alpha-TeO2 (space group P41212), no spin by r²SCAN => enthalpy of formation -1.06 eV/atom [experiment: TeO2 (P41212): formation enthalpy -321 kJ/mol (298 K)]
Sc2In4O9(01-12) slab (space group P-3c1) by r²SCAN => electron affinity (semilocal DFT) 3.14 eV, E_vac − E_VBM (semilocal DFT) 6.24 eV
cubic yttria by r2SCAN+rVV10 => shear modulus 66 GPa, Young modulus 173 GPa [experiment: shear modulus 65 GPa, Young's modulus 175 GPa (298 K)]
GaTeI (space group Pnma) by r2SCAN+rVV10 => V/N 34.9 Å^3/atom
Ba16MnHf7O32 (space group P4/mmm) by PBE0 (remark: the magnetic order is undecided) => maximum local moment m_max 2.68 μB, magnetization 0.04 T
Y2GaAs (space group Cmcm) by r²SCAN => ρ 5.46 g cm⁻³, decomposition energy (negative if stable) 15 meV atom⁻¹, cohesive energy per atom 4.76 eV/atom, Fermi-level density of states 0.38 per eV per atom
In32As32F (space group R3m), spin-paired calculation by r²SCAN => ρ 6.69 g cm⁻³, cohesive energy per atom 2.80 eV/atom, Fermi-level density of states 0.403 per eV per atom
ZrV3O9 (space group Cc) by r2SCAN+U => V/N 17.0 Å^3/atom
Al3TiN4 (space group Pm-3m) by r²SCAN => V/N 8.7 Å^3/atom
Sr15Cu8Ir8VO48 (space group P1) by r2SCAN+U (remark: the magnetic order is undecided) => maximum local moment m_max 1.12 μB, magnetization 0.04 T, lowest energy among non-FM spin configurations, referenced to FM -19 meV per magnetic atom
Na2MoO4 (space group Fddd) by HSE06 => magnetic moment per atom 0.00 μB/atom
Cu2HgSiSeS3 (space group Cm) by HSE06 => calculated minimum direct band gap 1.39 eV, calculated band gap in the presence of spin-orbit coupling 1.39 eV
Ba24AgMo7O48 (space group P-1) by r²SCAN (remark: the magnetic order is undecided) => maximum local moment m_max 0.05 μB, magnetization 0.01 T, unsigned degree of spin polarisation at EF 81 %
TmPt3Si2(11-3) slab (space group C2/m) by the study of a molecule's splitting in DFT (r2SCAN, on a path from the gas that only a learned potential relaxed) (remark: on (11−3)) => dissociative adsorption barrier of gas-phase H2S (r2SCAN) 0.00 eV
Y2MoO5 (space group Pnma) by r²SCAN => V/N 11.3 Å^3/atom
bixbyite-type iron(III) oxide by r2SCAN+U => bulk elastic modulus 202 GPa [experiment: Fe2O3 (hematite, R-3c): bulk modulus 202.7 GPa (polycrystal, 298 K, isothermal, ultrasonic interferometry)]